Simulation summary

When a neutral As interstitial in Al3NPAs in Imm2 (30-atom cell) is calculated with DFT (r2SCAN), the net spin moment of the cell is 1 μB and the largest spin moment on one atom is 0.277 μB.
When a neutral vacant zinc site (Va_Zn) in rhombohedral ZnIn₂S₄ (calculated in a cell of 28 atoms) is calculated with DFT-LDA (remark: doubtful), the net spin moment of the cell is 0.199 μB and the largest spin moment on one atom is 0.036 μB.
When As substituting for Ge (3-fold site) in SnSi2CGe2 in P3m1 (under -2% of biaxial strain in the (0001) plane (on the ordered crystal's own axes), 1 in 8) is calculated with DFT-LDA (remark: doubtful), the net spin moment of the cell is 0.000 μB and the largest spin moment on one atom is 0.000 μB.
We ran DFT (PBEsol) on a gallium-for-silicon substitution (Ga_Si) in cubic Mg₂SiO₄ in No. 227 (Ga doping level: 12.5%) and found that its net spin moment of the cell is 0.999 μB and its largest spin moment on one atom is 0.080 μB.
We ran PBE+D3 on a neutral vacant nitrogen site (Va_N) (site 3 of 4) in monoclinic ordered Ga₀.₇₅Al₀.₂₅N in No. 6 (calculated in a cell of 32 atoms) (remark: doubtful: the moment doesn't fit the electron count, so bands are partly filled on this k-mesh) and found that its net spin moment of the cell is 0.704 μB and its largest spin moment on one atom is 0.229 μB.
We ran DFT (PBEsol) on a silver-for-mercury substitution (Ag_Hg) in trigonal ordered Cd₀.₅Hg₀.₂₅Zn₀.₂₅S in No. 156 (substitution level 1/4) (remark: doubtful: the moment doesn't fit the electron count, so bands are partly filled on this k-mesh) and found that its net spin moment of the cell is 0.555 μB and its largest spin moment on one atom is 0.092 μB.
When an yttrium-for-strontium substitution (Y_Sr) in cubic SrF₂ (substitution level 1/8) is calculated with DFT (PBEsol) (remark: doubtful), the net spin moment of the cell is 0.111 μB and the largest spin moment on one atom is 0.003 μB.
We ran DFT (r2SCAN) on As substituting for Se (site 1 of 2) in Cd5S3Se2 in Cm (1 in 6) (remark: doubtful: the moment doesn't fit the electron count, so bands are partly filled on this k-mesh) and found that its net spin moment of the cell is 0.556 μB and its largest spin moment on one atom is 0.137 μB.
When a selenium-for-chlorine substitution (Se_Cl) (next to 6 K) in trigonal K₂NaCl₃ (potassium sodium chloride) in No. 164 (8.33% Se doping, in-plane biaxial strain of +1.5%, (0001) orientation (pseudocubic {111})) is calculated with PBEsol+D3(BJ), the net spin moment of the cell is 1 μB and the largest spin moment on one atom is 0.846 μB.
When an oxygen-for-fluorine substitution (O_F) in wurtzite LiF in No. 186 (substitution level 1/18) is calculated with PW91, the net spin moment of the cell is 1 μB and the largest spin moment on one atom is 0.852 μB.
When F substituting for O in CsAuO in I4/mmm (8.33% F) is calculated with DFT (PBEsol), the net spin moment of the cell is 1 μB and the largest spin moment on one atom is 0.136 μB.
We ran DFT-LDA on an antimony-for-tellurium substitution (Sb_Te) in cubic K₂Te (potassium telluride) in No. 225 (substitution level 1/8) (remark: doubtful) and found that its net spin moment of the cell is 1 μB.
When a tin-for-arsenic substitution (Sn_As) (site 3 of 6) in monoclinic InGa₅As₆ (indium gallium arsenide) in No. 6 (Sn doping level: 8.33%) is calculated with DFT (PBE) (remark: doubtful), the net spin moment of the cell is 0.149 μB and the largest spin moment on one atom is 0.021 μB.
When a tin-for-gallium substitution (Sn_Ga) in a sheet of GaAlO₃ (gallium aluminum oxide) (substitution level 1/7) is calculated with r²SCAN+rVV10 (remark: doubtful: the moment doesn't fit the electron count, so bands are partly filled on this k-mesh), the net spin moment of the cell is 0.778 μB and the largest spin moment on one atom is 0.136 μB.
We ran DFT (PBEsol) on a neutral vacant phosphorus site (Va_P) in cubic LiZnP (lithium zinc phosphide) in No. 216 (calculated in a cell of 24 atoms) (remark: doubtful) and found that its net spin moment of the cell is 0.155 μB and its largest spin moment on one atom is 0.008 μB.
When Pb substituting for Ga (site 2 of 3) in GaAlAs2 in P3m1 (1 in 9) is calculated with optB88-vdW (remark: doubtful), the net spin moment of the cell is 0.217 μB and the largest spin moment on one atom is 0.035 μB.
We ran DFT (r2SCAN) on a neutral O vacancy (site 1 of 8) in HfTi3O8 in Cm (36-atom cell) (remark: doubtful: the moment doesn't fit the electron count, so bands are partly filled on this k-mesh) and found that its net spin moment of the cell is 0.667 μB and its largest spin moment on one atom is 0.182 μB.
When a neutral vacant antimony site (Va_Sb) in trigonal ordered GaSb₀.₂₅As₀.₇₅ in No. 156 (calculated in a cell of 32 atoms) is calculated with DFT (PBEsol) (remark: doubtful), the net spin moment of the cell is 0.328 μB and the largest spin moment on one atom is 0.036 μB.
When a fluorine-for-oxygen substitution (F_O) (4-fold site) in monoclinic NaCu₇O₄ (sodium copper oxide) in No. 12 (substitution level 1/8) is calculated with DFT (PBEsol) (remark: doubtful: the moment doesn't fit the electron count, so bands are partly filled on this k-mesh), the net spin moment of the cell is 0.670 μB and the largest spin moment on one atom is 0.070 μB.
When a neutral hydrogen interstitial defect (Hᵢ) in monoclinic Mg₅Zn₂O₇ (magnesium zinc oxide) in No. 12 (calculated in a cell of 42 atoms) is calculated with revTPSS (remark: doubtful), the net spin moment of the cell is 0.323 μB and the largest spin moment on one atom is 0.034 μB.
We ran BLYP on a neutral Nb vacancy in ferroelectric LiNbO3 in R3c (40-atom cell) and found that its net spin moment of the cell is 4.997 μB and its largest spin moment on one atom is 0.819 μB.
When a neutral Sn vacancy in SnSi4C5 in R3m (40-atom cell) is calculated with DFT (PBE) (remark: doubtful: the moment doesn't fit the electron count, so bands are partly filled on this k-mesh), the net spin moment of the cell is 1.127 μB and the largest spin moment on one atom is 0.340 μB.
When a neutral native phosphorus interstitial (Pᵢ) in tetragonal AlPS₂Se₂ in No. 81 (calculated in a cell of 24 atoms) is calculated with r²SCAN+rVV10 (remark: doubtful), the net spin moment of the cell is 0.331 μB and the largest spin moment on one atom is 0.055 μB.
When an arsenic-for-selenium substitution (As_Se) (site 4 of 5) in trigonal NbMo₃Se₅Te₃ in No. 156 (As doping level: 20%) is calculated with rev-vdW-DF2, the net spin moment of the cell is 0.202 μB and the largest spin moment on one atom is 0.109 μB.